hexagonal germanium(IV) oxide, interstitial F atom; DFT-HSE06 (remark: the guest may have taken a host atom's site; this charge state isn't settled); closest fluorine–germanium distance, charge state +3 1.87 angstrom; closest fluorine–germanium distance, charge state +2 1.85 angstrom
GeAsSe (Pnna), F incorporated on the Se sublattice; DFT-HSE06; closest fluorine–germanium distance, charge state +1 1.92 angstrom; magnitude of the F displacement from its lattice site for defect charge +1 0.82 angstrom; closest fluorine–germanium distance, charge state 0 1.82 angstrom; magnitude of the F displacement from its lattice site for defect charge 0 0.80 angstrom; closest fluorine–germanium distance, charge state -1 1.85 angstrom; magnitude of the F displacement from its lattice site for defect charge -1 1.07 angstrom
α-GeSe (Pnma), F on Se's site; r²SCAN+rVV10; closest fluorine–germanium distance, charge state +1 2.01 angstrom; magnitude of the F displacement from its lattice site for defect charge +1 0.82 angstrom; closest fluorine–germanium distance, charge state -1 1.85 angstrom; magnitude of the F displacement from its lattice site for defect charge -1 1.11 angstrom